Simulation summary

DFT-HSE06 run on monoclinic O2Zr (space group #14), zirconium-site tantalum paired with the oxygen vacancy, charge 0, spin 1/2, on the O site with 4 Zr at a mean 2.21 Å, about C1 symmetry, nucleus: Zr with 6 O at 2.04 to 2.31 Å, 3.32 Å from the atom with the most spin (remark: hardly checked against measurements for such a metal; the isotropic part is numerically unsure by about 3 MHz; the isotropic part lacks core polarization) finished: ⁹¹Zr hyperfine interaction tensor eigenvalue closest to zero = 5.62 MHz, intermediate-magnitude principal value of the ⁹¹Zr hyperfine tensor = 7.25 MHz, largest-magnitude principal value of the ⁹¹Zr hyperfine tensor = 12.9 MHz